PET-OMATPES, in a cluster expansion on structures that the potential relaxed and DFT didn't gives NaGdTi2O6 (Pmn21) (pair: Gd Na) a chemical ordering energy from a cluster expansion fitted to a machine-learning potential of -10 meV/atom.
PET-MAD, in a cluster expansion on structures that the potential relaxed and DFT didn't predicts that Y2Pt3Si (P21/m) (pair: Pt Si) has a chemical ordering energy from a cluster expansion fitted to a machine-learning potential of 58 meV/atom.